Relaxed structures from a DFT study of these cases:
- a Si vacancy with added 4 H near the interface of amorphous SiO2 on amorphous InGaZnO4
- a Si vacancy near the interface of amorphous SiO2 on amorphous InGaZnO4

They can include metastable forms and reference structures, such as a clean host or a free molecule. Learned potentials proposed many of the starting structures, and made any amorphous part.

A periodic cell (Ga20H4In20O150Si34Zn20, charge +2), relaxed in r2SCAN:
248
Lattice="11 0 0 0 11 0 0 0 26.3236" pbc="T T T"
O 6.871 4.54 0.004
Si 9.315 10.098 0.091
O 7.62 9.97 0.153
O 4.697 10.27 0.187
O 6.708 1.893 0.419
O 9.739 0.556 0.525
O 1.552 7.459 0.533
Zn 8.823 2.163 0.636
O 4.634 3.755 0.597
Zn 0.447 5.781 0.582
Ga 6.281 0.152 0.727
O 2.134 2.497 0.749
O 2.024 10.392 0.828
In 5.414 5.805 0.924
O 9.541 6.011 1.021
O 10.004 9.033 1.141
O 6.64 7.49 1.179
In 8.64 7.585 1.905
Ga 0.932 8.762 1.863
Zn 3.027 3.878 1.957
In 1.875 1.006 2.203
O 9.083 3.223 2.228
O 1.085 4.743 2.209
O 6.09 10.816 2.509
Zn 4.618 9.41 2.62
O 4.34 5.432 2.695
O 2.722 8.476 2.827
Ga 10.722 3.633 2.902
O 10.978 7.513 3.088
O 6.054 2.883 3.195
O 0.735 10.27 3.167
O 3.512 10.95 3.307
O 0.506 2.058 3.417
O 3.194 2.56 3.439
Zn 7.895 2.497 3.517
Zn 3.699 7.022 3.724
O 8.195 8.565 3.706
Ga 5.596 4.553 3.794
Zn 0.846 5.946 3.859
Zn 7.413 10.3 3.882
In 5.043 1.235 3.967
O 7.061 5.673 3.956
Ga 2.269 9.842 4.143
O 5.161 8.272 4.226
O 8.578 0.831 4.279
O 10.389 4.568 4.536
In 10.673 0.611 4.692
In 10.002 8.202 4.802
O 2.441 6.184 4.937
Zn 6.848 7.443 4.872
Ga 2.585 2.238 5.149
O 6.162 10.922 5.283
O 1.797 0.588 5.42
In 8.435 4.989 5.413
O 4.809 4.629 5.459
O 7.329 3.184 5.62
O 2.716 9.028 5.711
O 10.7 9.832 5.799
O 4.301 1.926 5.915
O 8.634 7.018 5.944
Zn 5.013 9.329 5.934
O 0.214 7.032 6.146
O 10.119 1.889 6.337
O 1.911 3.576 6.28
Zn 10.907 3.69 6.337
Ga 3.19 5.009 6.265
In 7.918 1.258 6.376
Ga 1.931 7.538 6.49
Ga 5.665 3.529 6.731
O 6.221 7.952 6.897
In 2.056 10.506 7.243
O 9.464 4.79 7.331
O 8.258 10.462 7.325
O 3.034 6.401 7.446
Ga 10.014 6.665 7.539
Ga 4.565 0.987 7.617
Zn 10.096 9.831 7.647
O 4.312 10.168 7.572
O 6.176 1.856 7.67
O 6.615 4.926 7.688
Ga 7.533 8.855 7.809
O 4.04 3.921 7.887
O 1.615 8.65 8.189
O 2.822 1.263 8.253
Zn 10.384 1.677 8.323
Zn 5.691 6.626 8.338
Ga 2.424 3.05 8.402
O 9.214 8.155 8.409
O 0.369 0.038 8.459
O 8.516 2.198 8.52
Ga 8.002 4.034 8.595
O 0.584 3.262 8.685
O 0.364 6.192 8.813
In 2.326 6.953 9.392
Ga 6.851 1.488 9.519
O 4.389 7.65 9.464
O 6.89 9.203 9.518
Ga 10.816 4.662 9.644
In 4.809 9.621 9.75
O 5.111 0.709 9.763
Zn 4.866 4.117 9.782
Zn 0.993 9.621 9.925
O 6.657 3.343 9.954
O 8.977 4.848 9.973
O 3.146 3.066 10.213
O 6.37 6.236 10.413
O 3.592 5.58 10.565
O 2.852 10.113 10.71
O 10.308 10.239 10.69
In 8.543 9.159 10.753
In 3.161 1.134 10.861
O 7.79 0.818 11.021
O 1.41 8.001 11.08
Ga 7.965 5.852 11.205
O 9.885 2.547 11.349
O 0.666 4.937 11.255
Ga 4.84 6.792 11.299
Ga 10.531 0.829 11.626
Zn 2.532 4.291 11.556
O 9.062 7.246 11.651
In 7.851 2.86 11.815
O 1.265 1.431 11.862
O 4.761 8.559 12.007
O 5.751 2.608 12.343
In 0.209 6.845 12.341
Zn 10.975 3.668 12.574
O 7.592 4.765 12.638
O 7.587 9.365 12.621
In 2.693 8.971 12.694
O 3.654 1.111 12.961
Zn 7.905 0.233 13.085
O 4.604 5.848 13.117
O 9.894 10.994 13.219
O 2.474 4.284 13.437
O 2.204 6.974 13.424
O 5.984 0.17 13.54
Si 5.14 1.571 13.467
Ga 5.711 9.297 13.493
O 10.49 5.314 13.56
O 10.396 8.357 13.616
Zn 8.441 7.887 13.715
O 8.245 2.037 13.848
O 1.299 10.227 13.795
In 5.895 4.33 13.872
Si 3.116 5.704 13.91
In 1.797 1.43 13.953
O 10.914 2.47 14.071
Si 10.729 9.863 14.076
O 6.613 8.024 14.467
O 3.999 9.351 14.462
O 5.165 2.556 14.734
Si 9.481 2.415 14.851
Si 9.891 5.323 15.054
O 8.709 6.458 15.09
H 7.82 5.957 15.298
O 9.175 3.914 15.395
H 6.503 7.899 15.447
O 3.456 5.691 15.498
O 6.662 5.13 15.616
O 10.172 9.97 15.595
O 2.23 2.051 15.808
O 9.633 1.46 16.13
O 0.035 5.63 16.121
Si 3.971 9.755 16.06
H 6.976 4.39 16.153
O 5.305 10.643 16.273
O 2.657 10.591 16.48
H 6.445 6.375 16.572
O 7.809 10.701 16.64
Si 9.402 10.943 16.64
O 4.465 3.812 17.041
Si 3.519 5.112 17.021
O 6.397 7.287 16.961
Si 2.444 1.103 17.083
O 4.071 8.506 17.058
Si 6.417 0.21 17.294
O 6.274 1.828 17.381
O 2.031 4.801 17.58
Si 0.537 5.426 17.634
Si 5.067 7.528 17.874
O 3.735 1.5 17.986
Si 4.94 2.576 17.952
O 4.243 6.153 18.033
O 1.179 1.155 18.072
O 9.995 10.719 18.112
O 0.566 6.912 18.277
O 10.534 4.473 18.48
O 6.251 10.639 18.797
Si 10.926 0.726 18.979
O 10.002 2.012 19.322
O 5.607 8.144 19.277
O 5.32 3.125 19.427
Si 1.075 7.338 19.739
O 2.534 8.045 19.661
Si 10.3 3.527 19.78
Si 5.712 9.639 19.938
O 0.441 0.004 20.316
O 3.09 4.077 20.424
O 0.067 8.389 20.445
O 4.192 9.956 20.409
O 1.207 6.002 20.632
O 0.635 3.465 20.682
Si 4.665 3.882 20.683
O 9.086 4.091 20.717
O 5.269 5.374 20.892
Si 3.234 8.77 20.94
Si 1.722 4.557 21.113
Si 0.54 9.713 21.271
O 6.595 9.755 21.281
O 4.011 7.63 21.8
O 2.054 9.459 21.8
O 4.901 3.027 22.033
Si 4.997 6.393 22.118
Si 8.783 3.945 22.3
O 6.451 6.969 22.488
O 7.487 3.024 22.552
O 10.652 9.954 22.573
O 1.902 4.663 22.711
Si 6.613 10.356 22.807
O 5.961 0.835 22.873
O 8.877 8.047 22.879
Si 6.044 2.431 23.002
O 10.117 3.392 23.029
O 8.518 5.396 23.052
O 8.182 10.589 23.161
Si 7.845 6.876 23.252
O 4.361 5.526 23.361
Si 9.359 9.522 23.391
Si 2.907 5.019 23.91
O 5.923 9.385 23.884
O 5.732 2.882 24.535
Si 10.55 3.405 24.593
O 2.346 6.306 24.743
O 0.716 2.317 24.841
O 2.953 3.661 24.815
O 7.585 6.928 24.869
O 9.734 9.52 24.961
O 2.824 9.058 25.102
O 2.973 0.888 25.179
O 10.886 4.9 25.188
Si 2.225 2.339 25.45
O 9.119 3.146 25.36
In 8.702 5.255 25.644
In 6.172 8.437 25.643
Si 2.746 7.54 25.714
Si 3.117 10.437 25.936
Si 5.928 3.208 26.101
O 4.303 7.258 26.193

A periodic cell (Ga20H4In20O150Si34Zn20, charge +4), relaxed in r2SCAN:
248
Lattice="11 0 0 0 11 0 0 0 26.3236" pbc="T T T"
Si 9.332 10.14 0.068
O 4.731 10.316 0.094
O 7.639 10.022 0.182
O 6.747 1.942 0.418
O 9.809 0.591 0.459
Zn 8.879 2.185 0.483
Zn 0.476 5.839 0.497
O 1.58 7.511 0.483
O 4.658 3.783 0.559
Ga 6.279 0.202 0.7
O 2.137 2.551 0.703
O 2.064 10.437 0.803
In 5.416 5.842 0.875
O 9.58 6.068 0.974
O 6.652 7.516 1.12
O 10.035 9.076 1.108
In 8.646 7.63 1.835
Ga 0.923 8.812 1.808
Zn 3.032 3.925 1.911
O 9.13 3.303 2.055
O 1.107 4.811 2.143
In 1.87 1.06 2.151
O 6.029 10.89 2.481
Zn 4.589 9.483 2.611
O 4.311 5.491 2.653
Ga 10.736 3.695 2.795
O 2.709 8.536 2.792
O 10.976 7.595 3.069
O 0.698 10.324 3.15
Zn 7.87 2.556 3.23
O 6.028 2.952 3.197
O 3.477 0.024 3.33
O 0.529 2.139 3.376
O 3.184 2.636 3.43
O 8.158 8.629 3.611
Zn 3.675 7.077 3.68
Ga 5.555 4.622 3.768
Zn 0.837 6.014 3.76
Zn 7.442 10.395 3.767
O 7.016 5.741 3.868
In 5.015 1.313 3.977
O 8.538 0.983 4.132
Ga 2.237 9.886 4.098
O 5.114 8.348 4.226
O 10.381 4.638 4.436
In 10.608 0.692 4.593
In 9.953 8.289 4.747
Zn 6.842 7.531 4.757
O 2.392 6.246 4.916
Ga 2.481 2.267 5.1
O 6.242 0.034 5.253
In 8.43 5.028 5.27
O 1.664 0.639 5.438
O 4.786 4.724 5.461
O 7.294 3.316 5.657
O 2.562 9.12 5.698
O 8.6 7.025 5.837
O 10.078 10.041 5.77
O 4.178 1.96 5.906
Zn 5.085 9.492 5.873
O 0.176 7.191 6.137
In 7.892 1.309 6.244
O 10.08 1.964 6.246
Zn 10.834 3.755 6.211
Ga 3.112 5.018 6.192
O 1.833 3.626 6.265
Ga 1.922 7.583 6.443
Ga 5.667 3.611 6.706
O 6.197 8.103 6.874
O 9.421 4.86 7.305
In 1.987 10.586 7.251
O 3.12 6.462 7.386
Ga 9.909 6.753 7.436
O 4.224 10.274 7.48
Ga 4.501 1.103 7.622
O 6.138 1.942 7.557
Zn 9.846 10.008 7.677
O 6.455 4.979 7.83
Zn 5.245 6.647 7.794
O 3.988 3.985 7.902
O 7.846 10.742 7.859
Ga 7.403 8.888 8.016
Zn 10.438 1.78 8.219
O 1.627 8.706 8.201
O 9.134 8.251 8.288
O 2.751 1.341 8.362
O 8.571 2.272 8.409
O 0.266 0.048 8.457
Ga 2.412 3.155 8.462
Ga 7.969 4.051 8.541
O 0.591 3.327 8.817
O 0.282 6.288 8.778
Ga 7.048 1.25 9.181
O 4.377 7.713 9.292
In 2.2 7.043 9.361
O 5.118 0.748 9.626
Ga 10.746 4.771 9.609
In 4.716 9.717 9.571
Zn 5.044 4.076 9.721
O 6.753 8.911 9.777
O 6.752 3.167 9.903
Zn 0.859 9.659 9.902
O 8.903 4.915 9.965
O 3.23 3.2 10.289
O 6.108 5.761 10.738
O 3.305 5.896 10.731
O 2.847 10.154 10.712
O 7.697 0.577 10.841
In 3.1 1.2 10.781
Ga 4.788 6.963 10.95
O 10.242 10.189 10.889
In 8.275 9.519 11.048
Ga 7.86 5.889 11.129
O 1.296 8.069 11.126
O 0.504 5.002 11.32
O 9.709 2.473 11.485
Zn 2.454 4.411 11.556
Ga 10.451 0.801 11.722
In 7.687 2.518 11.684
O 8.847 7.273 11.777
O 1.166 1.531 11.901
O 4.702 8.453 12.069
In 0.071 6.883 12.316
O 5.722 2.661 12.385
Zn 10.906 3.612 12.504
In 2.615 8.946 12.626
O 7.629 4.746 12.787
O 3.598 1.17 12.921
O 7.497 9.359 13.084
H 8.49 4.876 13.255
O 9.821 0.048 13.43
O 5.928 0.218 13.547
Si 5.062 1.587 13.467
O 2.403 4.241 13.469
O 4.527 5.765 13.46
O 2.068 6.931 13.513
Ga 5.645 9.295 13.481
O 10.093 5.34 13.659
H 4.992 6.597 13.7
O 10.359 8.35 13.692
Zn 8.425 7.768 13.755
O 1.283 10.234 13.759
In 1.765 1.485 13.947
In 5.885 4.172 13.91
Zn 7.854 0.193 13.958
O 8.195 2.194 14.096
Si 2.876 5.651 14.084
Si 10.741 9.857 14.133
O 10.906 2.671 14.178
O 6.436 7.51 14.401
O 4.01 9.313 14.44
O 5.092 2.53 14.789
Si 9.537 2.423 14.955
Si 9.95 5.457 15.239
O 6.057 6.617 15.466
O 8.835 6.62 15.473
O 3.193 5.669 15.658
O 10.32 9.965 15.705
O 9.244 3.971 15.807
O 2.132 1.905 15.855
Si 4.039 9.698 16.042
O 0.265 5.561 16.104
O 9.782 1.5 16.235
H 8.231 6.764 16.237
O 5.369 10.607 16.207
O 7.878 10.821 16.336
O 2.726 10.456 16.551
O 6.604 7.102 16.726
Si 9.489 10.954 16.669
H 9.432 3.869 16.779
O 4.283 8.386 16.93
O 4.46 3.783 17.009
Si 2.432 0.973 17.118
Si 3.524 5.077 17.134
Si 6.495 0.217 17.182
O 6.286 1.812 17.325
Si 0.601 5.413 17.697
O 2.087 4.807 17.837
Si 5.266 7.439 17.762
Si 4.941 2.534 17.927
O 3.74 1.454 17.958
O 4.426 6.102 18.007
O 1.181 0.936 18.131
O 9.866 10.707 18.195
O 10.463 4.414 18.325
O 0.47 6.901 18.284
O 6.533 10.559 18.643
Si 10.882 0.68 19.044
O 5.992 8.061 19.054
O 10.004 2.025 19.259
O 5.328 3.081 19.39
O 2.558 8.012 19.495
Si 10.3 3.529 19.734
Si 1.095 7.352 19.711
Si 5.939 9.56 19.776
O 4.364 9.815 20.042
O 0.302 0.041 20.441
O 3.149 4.089 20.431
O 0.146 8.425 20.438
O 0.685 3.504 20.536
O 9.108 4.13 20.646
O 1.252 6.011 20.58
Si 4.722 3.851 20.674
Si 3.345 8.758 20.716
O 5.371 5.329 20.837
Si 1.762 4.567 21.079
O 6.692 9.735 21.172
Si 0.647 9.72 21.299
O 4.105 7.621 21.584
O 2.239 9.561 21.575
O 4.949 2.989 22.01
Si 5.055 6.386 22.026
Si 8.817 3.988 22.248
O 6.487 6.983 22.427
O 7.534 3.055 22.492
O 1.883 4.67 22.676
O 10.903 9.794 22.704
Si 6.79 10.366 22.698
O 6.105 0.827 22.785
O 8.932 8.051 22.813
O 10.182 3.448 22.925
O 8.385 10.615 22.925
Si 6.119 2.42 22.97
O 8.549 5.431 22.98
O 4.347 5.558 23.25
Si 7.879 6.905 23.205
Si 9.467 9.499 23.348
O 6.16 9.395 23.803
Si 2.91 5.062 23.857
O 5.785 2.852 24.503
Si 10.581 3.466 24.505
O 2.366 6.365 24.671
O 0.74 2.374 24.775
O 2.982 3.716 24.774
O 7.618 6.952 24.817
O 9.671 9.517 24.94
O 2.837 9.114 25.047
O 2.984 0.94 25.137
O 10.908 4.95 25.124
O 9.126 3.198 25.225
Si 2.24 2.393 25.402
In 8.725 5.288 25.618
In 6.218 8.481 25.599
Si 2.769 7.592 25.656
Si 3.137 10.488 25.888
Si 5.956 3.237 26.064
O 4.329 7.303 26.121
O 6.881 4.582 26.269

A periodic cell (Ga20H4In20O150Si34Zn20, charge +4), relaxed in r2SCAN:
248
Lattice="11 0 0 0 11 0 0 0 26.3236" pbc="T T T"
Si 9.28 10.14 0.109
O 4.651 10.326 0.125
O 7.587 10.042 0.183
O 6.686 1.954 0.387
O 9.767 0.593 0.484
Zn 8.81 2.177 0.487
O 4.593 3.81 0.505
Zn 0.445 5.829 0.509
O 1.534 7.51 0.479
O 2.054 2.563 0.635
Ga 6.219 0.216 0.673
O 1.973 10.441 0.739
In 5.396 5.856 0.877
O 9.553 6.025 1.014
O 6.684 7.489 1.103
O 9.973 9.071 1.143
Zn 2.974 3.949 1.827
Ga 0.862 8.807 1.817
In 8.651 7.597 1.911
In 1.782 1.06 2.077
O 9.104 3.214 2.101
O 1.056 4.804 2.156
Zn 4.493 9.496 2.518
O 5.988 10.908 2.45
O 4.264 5.499 2.616
Ga 10.691 3.691 2.822
O 2.594 8.547 2.787
O 10.883 7.568 3.068
O 0.632 10.363 3.092
O 3.402 0.021 3.217
O 6.024 2.978 3.158
Zn 7.841 2.486 3.292
O 3.151 2.626 3.268
O 0.552 2.172 3.469
Zn 3.602 7.087 3.633
Ga 5.499 4.63 3.74
O 8.132 8.641 3.672
In 4.93 1.337 3.827
Zn 0.768 6.003 3.8
Zn 7.293 10.358 3.81
O 6.975 5.74 3.85
O 5.068 8.347 4.094
Ga 2.167 9.942 4.092
O 8.488 0.888 4.188
O 10.29 4.619 4.444
In 10.566 0.651 4.605
Zn 6.769 7.515 4.745
In 9.93 8.258 4.792
Ga 2.329 2.318 4.899
O 2.357 6.255 4.889
O 6.034 0.06 5.213
O 1.705 0.618 5.339
In 8.348 5.02 5.269
O 4.715 4.752 5.414
O 4.111 2.078 5.708
O 7.203 3.28 5.692
O 2.588 9.105 5.658
Zn 4.943 9.409 5.786
O 10.6 9.904 5.804
O 8.568 7.02 5.86
O 1.732 3.63 6.108
O 0.167 7.069 6.123
Zn 10.758 3.686 6.223
Ga 3.034 4.995 6.174
In 7.785 1.281 6.279
O 10.021 1.89 6.269
Ga 1.894 7.582 6.415
Ga 5.514 3.572 6.652
O 6.11 8.004 6.742
Ga 4.325 0.991 7.199
In 1.767 10.53 7.174
O 9.33 4.829 7.276
O 3.093 6.46 7.361
O 8.018 10.483 7.351
Ga 9.92 6.685 7.451
O 4.229 10.192 7.458
O 5.908 1.838 7.56
Zn 9.869 9.878 7.61
O 3.827 3.949 7.81
O 6.33 4.96 7.752
Zn 5.166 6.654 7.801
Ga 7.396 8.789 7.805
O 2.702 1.235 8.115
O 1.567 8.654 8.169
Zn 10.23 1.679 8.264
O 9.107 8.142 8.309
O 8.344 2.253 8.351
Ga 2.325 2.992 8.415
Ga 7.863 4.066 8.404
O 0.158 10.992 8.523
O 0.492 3.217 8.718
O 0.283 6.171 8.778
Ga 6.58 1.459 9.284
In 2.219 6.984 9.335
O 4.332 7.678 9.359
O 6.749 9.073 9.534
In 4.655 9.691 9.534
Zn 4.815 4.247 9.646
Ga 10.748 4.655 9.603
O 4.981 0.68 9.931
O 6.503 3.283 9.86
Zn 0.863 9.62 9.948
O 8.886 4.642 9.952
O 3.072 3.051 10.198
O 7.687 0.746 10.588
O 3.5 5.652 10.565
O 6.279 5.985 10.574
In 8.284 9.761 10.729
O 2.749 10.103 10.735
In 3.154 1.123 10.933
Ga 7.972 5.865 11.056
Ga 4.825 6.912 11.054
O 1.342 7.921 11.09
O 10.308 10.155 11.06
In 7.929 2.718 11.329
O 0.492 4.886 11.33
Zn 2.416 4.331 11.449
O 9.863 2.244 11.665
O 9.063 7.138 11.71
O 4.718 8.513 12.014
Ga 10.718 0.647 12.056
O 1.393 1.419 12.152
In 0.129 6.802 12.373
O 6.326 2.619 12.631
Zn 10.912 3.548 12.594
O 7.981 4.639 12.583
In 2.645 8.879 12.624
O 7.525 9.473 12.695
O 3.884 1.397 12.971
H 8.842 4.888 12.99
O 4.597 5.865 13.21
O 2.528 4.17 13.394
O 2.106 6.812 13.433
Zn 8.378 7.882 13.416
Ga 5.722 9.366 13.4
Si 5.365 1.694 13.554
O 6.093 0.242 13.74
O 9.897 10.883 13.679
Zn 7.996 0.233 13.831
O 10.312 5.189 13.821
H 5.136 6.412 13.8
O 1.25 9.838 13.827
Si 3.085 5.615 13.925
O 10.251 8.089 13.901
In 2.221 2.07 14.073
O 0.119 2.462 14.173
Si 10.755 9.593 14.319
In 6.936 3.786 14.423
O 6.672 7.969 14.448
O 4.101 9.411 14.4
O 8.465 2.208 14.536
O 5.297 2.642 14.873
Si 9.936 2.218 15.196
Si 9.654 5.16 15.271
O 8.083 5.286 15.306
O 6.013 7.112 15.382
O 3.388 5.638 15.499
O 10.308 9.602 15.908
Si 4.083 9.85 15.981
O 2.179 2.268 16.07
O 10.009 3.709 16.086
H 10.573 7.085 16.227
O 10.22 1.16 16.332
O 10.586 6.112 16.347
O 5.472 10.621 16.306
O 2.808 10.771 16.31
O 8.005 10.851 16.589
O 6.473 7.458 16.711
Si 9.611 10.738 16.838
Si 3.522 5.178 17.041
O 4.049 8.578 16.972
O 4.403 3.85 17.136
H 10.095 3.758 17.093
Si 2.527 1.143 17.16
Si 6.567 0.278 17.284
O 6.355 1.893 17.355
O 1.944 5.078 17.528
Si 5.123 7.641 17.721
Si 0.509 5.678 17.844
O 4.327 6.256 17.931
O 3.851 1.489 18.041
Si 5.013 2.608 17.981
O 1.338 0.911 18.222
O 0.458 7.194 18.343
O 10.514 4.537 18.434
O 10.047 10.586 18.369
O 6.5 10.71 18.787
Si 0.019 0.681 19.104
O 5.813 8.207 19.068
O 10.132 2.054 19.18
O 5.439 3.167 19.431
O 2.582 8.151 19.654
Si 10.34 3.527 19.786
Si 1.122 7.501 19.811
Si 5.893 9.661 19.855
O 3.156 4.122 20.302
O 4.353 9.97 20.257
O 1.229 5.991 20.374
O 0.407 0.142 20.556
O 0.706 3.513 20.611
O 9.095 4.077 20.636
O 0.185 8.492 20.643
Si 4.725 3.921 20.662
O 5.31 5.415 20.876
Si 3.364 8.875 20.9
Si 1.805 4.613 21.016
O 6.712 9.728 21.23
Si 0.679 9.832 21.457
O 4.089 7.69 21.729
O 2.253 9.64 21.785
O 4.879 3.051 22.006
Si 5.06 6.448 22.099
Si 8.778 4.003 22.24
O 6.504 7.044 22.439
O 7.465 3.115 22.483
O 1.971 4.84 22.585
O 6.055 0.864 22.745
Si 6.75 10.4 22.737
O 8.945 8.113 22.814
O 10.868 9.944 22.815
Si 6.055 2.455 22.949
O 10.127 3.447 22.928
O 8.567 5.479 22.902
O 8.333 10.668 23.021
Si 7.91 6.942 23.189
O 4.408 5.598 23.341
Si 9.431 9.556 23.407
Si 2.938 5.09 23.856
O 6.092 9.457 23.852
O 5.726 2.866 24.482
Si 10.527 3.46 24.506
O 0.684 2.355 24.719
O 2.926 3.691 24.685
O 2.364 6.348 24.709
O 7.647 6.959 24.8
O 2.803 9.101 25.027
O 9.624 9.494 24.994
O 2.939 0.933 25.089
O 10.872 4.942 25.122
O 9.078 3.202 25.236
Si 2.185 2.381 25.341
In 8.695 5.295 25.647
In 6.235 8.472 25.607
Si 2.743 7.597 25.677
Si 3.077 10.486 25.859
Si 5.902 3.253 26.039
O 4.305 7.339 26.161
O 6.837 4.589 26.251

A periodic cell (Ga20H4In20O150Si34Zn20, charge +4), relaxed in r2SCAN:
248
Lattice="11 0 0 0 11 0 0 0 26.3236" pbc="T T T"
Si 9.314 10.138 0.101
O 4.72 10.322 0.093
O 7.62 10.018 0.175
O 6.715 1.944 0.392
O 9.771 0.599 0.472
Zn 8.844 2.194 0.514
O 4.624 3.792 0.543
Zn 0.458 5.834 0.521
O 1.552 7.514 0.485
Ga 6.268 0.206 0.707
O 2.133 2.548 0.702
O 2.06 10.443 0.808
In 5.389 5.843 0.885
O 9.56 6.075 0.974
O 6.618 7.521 1.137
O 10.005 9.084 1.156
Ga 0.915 8.792 1.836
Zn 3.02 3.915 1.93
In 8.616 7.62 1.85
O 9.107 3.314 2.079
O 1.104 4.798 2.147
In 1.898 1.052 2.167
O 6.05 10.865 2.484
Zn 4.617 9.447 2.628
O 4.313 5.465 2.665
Ga 10.735 3.673 2.794
O 2.725 8.51 2.793
O 10.988 7.562 3.073
O 6.03 2.919 3.184
O 0.718 10.291 3.165
O 0.508 2.102 3.34
Zn 7.881 2.542 3.287
O 3.504 10.995 3.329
O 3.18 2.601 3.435
O 8.155 8.594 3.634
Zn 3.684 7.054 3.699
Ga 5.571 4.591 3.764
Zn 0.852 5.99 3.79
Zn 7.458 10.366 3.779
O 7.032 5.709 3.875
In 5.044 1.275 3.987
O 8.554 0.95 4.141
Ga 2.264 9.861 4.104
O 5.132 8.311 4.234
O 10.405 4.611 4.439
In 10.632 0.663 4.591
In 9.967 8.264 4.747
Zn 6.853 7.488 4.794
O 2.416 6.214 4.933
Ga 2.529 2.234 5.128
In 8.452 4.992 5.272
O 6.258 10.987 5.264
O 1.695 0.61 5.438
O 4.806 4.665 5.455
O 7.322 3.265 5.641
O 2.603 9.09 5.699
O 8.631 6.987 5.841
O 10.071 10.02 5.763
O 4.222 1.91 5.919
Zn 5.097 9.439 5.89
O 0.21 7.178 6.124
O 10.12 1.936 6.236
Zn 10.879 3.723 6.204
Ga 3.154 5.001 6.212
In 7.931 1.262 6.256
O 1.878 3.598 6.275
Ga 1.954 7.561 6.468
Ga 5.69 3.561 6.704
O 6.22 8.041 6.88
O 9.466 4.817 7.281
In 2.042 10.551 7.257
O 3.167 6.446 7.4
Ga 9.952 6.716 7.425
O 4.266 10.201 7.517
Ga 4.56 1.024 7.642
O 6.174 1.897 7.567
Zn 9.888 9.969 7.675
O 6.498 4.933 7.817
O 4.029 3.965 7.902
Zn 5.284 6.619 7.889
O 7.884 10.701 7.857
Ga 7.442 8.846 7.993
Zn 10.486 1.743 8.207
O 1.672 8.665 8.199
O 9.176 8.212 8.277
O 0.31 0.011 8.439
O 2.81 1.3 8.357
O 8.614 2.219 8.391
Ga 2.463 3.11 8.452
Ga 8.013 3.999 8.511
O 0.337 6.247 8.744
O 0.643 3.28 8.802
Ga 7.09 1.2 9.193
In 2.249 7.008 9.383
O 4.416 7.614 9.413
O 5.168 0.669 9.642
Ga 10.79 4.731 9.571
In 4.767 9.621 9.646
Zn 5.109 4.049 9.705
O 6.809 8.857 9.748
O 6.809 3.126 9.881
O 8.944 4.893 9.909
Zn 0.904 9.627 9.885
O 3.3 3.156 10.277
O 6.114 5.721 10.742
O 2.852 10.129 10.702
In 3.196 1.159 10.789
O 3.26 5.862 10.815
O 7.751 0.54 10.854
O 10.289 10.143 10.869
Ga 7.891 5.88 11.048
In 8.328 9.459 11.012
O 1.302 8.044 11.121
Ga 4.762 6.868 11.163
O 0.541 4.955 11.273
O 9.805 2.419 11.429
Zn 2.439 4.303 11.527
Ga 10.533 0.749 11.695
In 7.782 2.507 11.652
O 8.885 7.237 11.745
O 1.257 1.445 11.887
O 4.716 8.541 12.043
O 5.788 2.583 12.311
In 0.066 6.846 12.279
Zn 10.972 3.555 12.484
O 7.699 4.655 12.625
In 2.622 8.958 12.607
O 3.672 1.169 12.947
O 7.505 9.352 12.989
H 8.481 4.823 13.18
O 4.587 5.892 13.258
O 9.861 10.982 13.407
Si 5.136 1.62 13.495
O 2.457 4.272 13.482
O 2.102 6.979 13.51
Ga 5.629 9.301 13.53
In 5.815 4.296 13.625
O 10.363 5.201 13.626
O 5.952 0.225 13.688
O 10.377 8.262 13.747
Zn 7.894 0.176 13.751
Si 3.043 5.716 13.816
Zn 8.35 7.748 13.782
O 1.282 10.179 13.812
In 1.831 1.371 13.954
O 8.296 2.151 14.023
O 0.004 2.519 14.118
Si 10.731 9.789 14.149
O 3.942 9.359 14.472
O 6.45 7.936 14.641
O 5.176 2.688 14.717
Si 9.632 2.311 14.892
Si 9.729 5.426 15.059
O 8.445 6.286 15.056
O 5.877 6.974 15.498
O 3.473 5.848 15.561
H 4.166 6.569 15.552
O 10.261 9.874 15.719
O 2.203 1.965 15.835
O 9.477 3.883 15.751
Si 3.954 9.725 16.069
O 9.803 1.414 16.199
O 10.88 6.022 16.194
H 10.923 7 16.156
O 5.308 10.563 16.329
O 7.848 10.783 16.463
O 2.657 10.522 16.575
H 9.419 3.81 16.727
Si 9.458 10.896 16.686
O 6.401 7.234 16.842
O 4.394 3.802 17.017
O 4.044 8.395 16.986
Si 2.427 1.051 17.124
Si 3.509 5.101 17.132
Si 6.462 0.205 17.243
O 6.253 1.814 17.319
O 1.943 4.884 17.47
Si 0.519 5.555 17.773
Si 4.938 2.558 17.933
Si 5.094 7.532 17.853
O 3.723 1.501 18.006
O 1.165 1.073 18.127
O 4.252 6.156 18.075
O 9.915 10.705 18.203
O 0.567 7.072 18.272
O 10.45 4.529 18.386
O 6.466 10.625 18.744
Si 10.884 0.731 19.029
O 9.979 2.074 19.23
O 5.769 8.145 19.172
O 5.362 3.169 19.364
O 2.604 8.115 19.626
Si 10.273 3.558 19.763
Si 1.149 7.439 19.762
Si 5.872 9.644 19.882
O 3.118 4.051 20.325
O 4.332 9.97 20.267
O 0.324 0.082 20.419
O 1.26 5.973 20.412
O 0.164 8.444 20.523
O 0.658 3.506 20.56
Si 4.7 3.899 20.645
O 9.087 4.158 20.671
O 5.247 5.413 20.839
Si 3.337 8.866 20.889
Si 1.771 4.564 21.034
O 6.71 9.755 21.235
Si 0.612 9.794 21.347
O 4.069 7.699 21.74
O 2.184 9.631 21.712
O 4.928 3.04 21.981
Si 5.026 6.434 22.083
Si 8.797 4.01 22.278
O 6.488 6.989 22.419
O 7.502 3.088 22.499
O 1.932 4.758 22.609
O 10.807 9.912 22.706
O 6.046 0.861 22.784
O 8.905 8.094 22.836
Si 6.732 10.395 22.76
O 10.16 3.455 22.944
Si 6.078 2.455 22.964
O 8.551 5.459 23.001
O 8.308 10.654 23.068
Si 7.866 6.931 23.224
O 4.368 5.575 23.311
Si 9.418 9.538 23.405
O 6.059 9.414 23.828
Si 2.905 5.084 23.863
O 5.741 2.889 24.489
Si 10.554 3.46 24.53
O 2.932 3.717 24.742
O 2.338 6.38 24.666
O 0.711 2.363 24.786
O 7.59 6.971 24.83
O 9.691 9.5 24.984
O 2.968 0.942 25.128
O 10.893 4.944 25.138
O 2.819 9.119 25.051
O 9.097 3.2 25.242
Si 2.217 2.39 25.405
In 8.701 5.293 25.629
In 6.175 8.493 25.622
Si 2.742 7.6 25.664
Si 3.125 10.494 25.891
Si 5.926 3.247 26.058
O 4.298 7.301 26.131
O 6.855 4.588 26.27
